## bare Cu(111) surface, reaction SiH2(NEt2)2 → C8H21N2Si* + H* (by C-H scission; SiH2(NEt2)2 = bis(diethylamino)silane) at a full inhibitor layer of butanethiol (bound by BuSH → C4H9S* + ½ H2; 6.1 per nm²), 1.48 nm² supercell, gas pressure 10 Pa
transition-state theory on optB88-vdW//r2SCAN+rVV10 results
remark: not checked against measurements; a surface atom is drawn up, over an unknown barrier; from a constrained structure, not a true saddle; the final products' energy is unknown; with estimated vibrations
log10 of the net rate per site in s⁻¹, ignoring competing reactions (150 °C): -31.8
log10 of the net rate per site in s⁻¹, ignoring competing reactions (250 °C): -26.2
log10 of the net rate per site in s⁻¹, ignoring competing reactions (350 °C): -22.4

## α-cristobalite SiO2(101) with 4.9 single silanols per nm², reaction O-H* + HfCp(NMe2)3 → O-Hf(C5H5)(NMe2)2* + HNMe2 (HfCp(NMe2)3 = (cyclopentadienyl)tris(dimethylamido)hafnium), 1.63 nm² cell, gas at 10 Pa
transition-state theory on r2SCAN+rVV10 results
remark: this method missed its lab check on sticking probabilities; a lower path may exist
log10 of the net rate per site in s⁻¹, ignoring competing reactions (150 °C): 4.1
log10 of the net rate per site in s⁻¹, ignoring competing reactions (250 °C): 4.1
log10 of the net rate per site in s⁻¹, ignoring competing reactions (350 °C): 4.0
log10 of the net rate per site in s⁻¹, ignoring competing reactions (450 °C): 3.7

## bare W(110) surface, reaction MoCp2H2 → C10H11Mo* + H* (by C-H scission; MoCp2H2 = bis(cyclopentadienyl)dihydridomolybdenum) at a full inhibitor layer of butanethiol (bound by BuSH → C4H9S* + ½ H2; 6.1 per nm²), less one molecule per cell,, 1.48 nm² supercell, gas pressure 10 Pa
transition-state theory on optB88-vdW//r2SCAN+rVV10 results
remark: not checked against measurements; an unconfirmed saddle; assumes that the H is carried off; the inhibitors move aside, over an unknown barrier; the reference layer relaxed to a lower form; with estimated vibrations
log10 of the net rate per site in s⁻¹, ignoring competing reactions (150 °C): -7.2
log10 of the net rate per site in s⁻¹, ignoring competing reactions (250 °C): -6.0
log10 of the net rate per site in s⁻¹, ignoring competing reactions (350 °C): -5.1

## bare TiN(100), reaction C4H10N* + H2 → BuNH2 + H* at a full inhibitor layer of butylamine (bound by BuNH2 → C4H10N* + ½ H2; 5.6 per nm²), 1.78 nm² cell, gas at 10 Pa
transition-state theory on optB88-vdW//r2SCAN+rVV10 results
remark: r2SCAN+rVV10 missed its lab check on layers' densities and losses; with estimated vibrations
log10 of the net rate per site in s⁻¹, ignoring competing reactions (150 °C): -13.1
log10 of the net rate per site in s⁻¹, ignoring competing reactions (250 °C): -9.0
log10 of the net rate per site in s⁻¹, ignoring competing reactions (350 °C): -6.3
log10 of the net rate per site in s⁻¹, ignoring competing reactions (450 °C): -4.4

## Co native oxide surface model: wurtzite CoO(0001), 5.7 OH/nm², all bridging, reaction EtOH → OEt* + H* (by O-H scission; EtOH = ethanol), 1.40 nm² supercell, gas pressure 10 Pa
transition-state theory on r2SCAN+rVV10 results
remark: this method missed its lab check on sticking probabilities; includes a rearrangement of the surface; no saddle was found; the product can fall back, so it assumes a further step that takes 1 s
log10 of the net rate per site in s⁻¹, ignoring competing reactions (150 °C): 2.0
log10 of the net rate per site in s⁻¹, ignoring competing reactions (250 °C): -1.0
log10 of the net rate per site in s⁻¹, ignoring competing reactions (350 °C): -2.9
log10 of the net rate per site in s⁻¹, ignoring competing reactions (450 °C): -4.4

## AlN(0001), with NH2 on three in four of the top Al atoms and NH3 on the rest, carrying the product of N-H* + Ru(EtCp)(dmpd) → N-Ru(EtCp)* + Hdmpd, reaction Ru(EtCp)* + H2 → RuH* + EtCpH, 1.00 nm² supercell, gas pressure 10 Pa
transition-state theory on r2SCAN+rVV10 results
remark: not checked against measurements; a lower path may exist; a structure isn't fully relaxed; the polar slab has an unscreened field; the precursor's own reaction is doubtful; the product can fall back, so it assumes a further step that takes 1 s; the saddle covers only part of the step; the saddle may be that of another motion
log10 of the net rate per site in s⁻¹, ignoring competing reactions (150 °C): -22.3
log10 of the net rate per site in s⁻¹, ignoring competing reactions (250 °C): -20.1
log10 of the net rate per site in s⁻¹, ignoring competing reactions (350 °C): -17.8
log10 of the net rate per site in s⁻¹, ignoring competing reactions (450 °C): -14.4

## Si₀.₅Ge₀.₅(100)-(2×1) with the dangling bond of each dimer atom saturated by one H, reaction Si-H* + B2H6 → Si-B2H5* + H2, 1.22 nm² supercell, gas pressure 10 Pa
transition-state theory on rev-vdW-DF2//r2SCAN+rVV10 results
remark: this method missed its lab check on sticking probabilities; an approximate top, which may be no true saddle; one random arrangement of the alloy; with estimated vibrations
log10 of the net rate per site in s⁻¹, ignoring competing reactions (150 °C): -15.0
log10 of the net rate per site in s⁻¹, ignoring competing reactions (250 °C): -11.8
log10 of the net rate per site in s⁻¹, ignoring competing reactions (350 °C): -9.5
log10 of the net rate per site in s⁻¹, ignoring competing reactions (450 °C): -7.8

## Ru(0001), with a full layer of H in fcc hollows, reaction RuCp2 → C10H9Ru* + H* (by C-H scission; RuCp2 = bis(cyclopentadienyl)ruthenium), 1.01 nm² cell, gas at 10 Pa
transition-state theory on r2SCAN+rVV10 results
remark: this method missed its lab check on sticking probabilities; another reaction may be faster; assumes that the H is carried off
log10 of the net rate per site in s⁻¹, ignoring competing reactions (150 °C): -8.4
log10 of the net rate per site in s⁻¹, ignoring competing reactions (250 °C): -6.8
log10 of the net rate per site in s⁻¹, ignoring competing reactions (350 °C): -5.6
log10 of the net rate per site in s⁻¹, ignoring competing reactions (450 °C): -4.7

## amorphous MoO3 with 4.1 OH per nm² (a model of molybdenum's native oxide), carrying the product of O-H* + Ru(C6H6)(chd) → O-Ru(C6H6)(chd·H)*, reaction Ru(C6H6)(chd·H)* + H2 → RuH(C6H6)* + chd·H2, 1.46 nm² supercell, gas pressure 10 Pa
transition-state theory on HSE06-D3(BJ)//r2SCAN+rVV10 results
remark: not checked against measurements; a lower path may exist; one patch of a glass that a learned potential made; the precursor's own reaction is doubtful; with estimated vibrations
log10 of the net rate per site in s⁻¹, ignoring competing reactions (150 °C): -15.8
log10 of the net rate per site in s⁻¹, ignoring competing reactions (250 °C): -11.7
log10 of the net rate per site in s⁻¹, ignoring competing reactions (350 °C): -9.2
log10 of the net rate per site in s⁻¹, ignoring competing reactions (450 °C): -7.5

## amorphous Si₃N₄ with surface densities of 4.3 NH₂ and 4.3 NH per nm², reaction N-H* + Ru(EtCp)2 → N-Ru(EtCp)* + EtCpH (Ru(EtCp)2 = bis(ethylcyclopentadienyl)ruthenium) at a full inhibitor layer of (3-aminopropyl)triethoxysilane (bound by APTES → SiC9H22NO3* + H*; 1.7 per nm²), less one molecule per cell,, 1.16 nm² supercell, gas pressure 10 Pa
transition-state theory on r2SCAN+rVV10 results
remark: not checked against measurements; an unconfirmed saddle; its edge-sharing tetrahedra may be unusually reactive; one patch of a glass that a learned potential made; the separated products may be too high; the slab has a lower form; with estimated vibrations
log10 of the net rate per site in s⁻¹, ignoring competing reactions (150 °C): -20.6
log10 of the net rate per site in s⁻¹, ignoring competing reactions (250 °C): -16.0
log10 of the net rate per site in s⁻¹, ignoring competing reactions (350 °C): -12.9

## a-HfO₂ (6.7 OH/nm²), reaction O-H* + HfCl4 → O-HfCl3* + HCl at a full inhibitor layer of 1,2,4-triazole (bound by triazole + OH* → C2H2N3* + H2O; 4.2 per nm²), 1.19 nm² supercell, gas pressure 10 Pa
transition-state theory on ωB97M-V//r2SCAN+rVV10 results
remark: not checked against measurements; from a constrained structure, not a true saddle; one patch of a glass that a learned potential made; with estimated vibrations
log10 of the net rate per site in s⁻¹, ignoring competing reactions (150 °C): -20.5
log10 of the net rate per site in s⁻¹, ignoring competing reactions (250 °C): -14.3
log10 of the net rate per site in s⁻¹, ignoring competing reactions (350 °C): -11.7

## bare amorphous Al₂O₃ substrate, reaction [C6H5N]H* + Ru(EtCp)2 → [C6H5N]Ru(EtCp)* + EtCpH (Ru(EtCp)2 = bis(ethylcyclopentadienyl)ruthenium) at a full inhibitor layer of aniline (bound by aniline → C6H6N* + H*; 2.7 per nm²), less one molecule per cell,, 1.11 nm² supercell, gas pressure 10 Pa
transition-state theory on rev-vdW-DF2//r2SCAN+rVV10 results
remark: not checked against measurements; crowded by its periodic images; one patch of a glass that a learned potential made; with estimated vibrations
log10 of the net rate per site in s⁻¹, ignoring competing reactions (150 °C): -30.6
log10 of the net rate per site in s⁻¹, ignoring competing reactions (250 °C): -24.9
log10 of the net rate per site in s⁻¹, ignoring competing reactions (350 °C): -21.0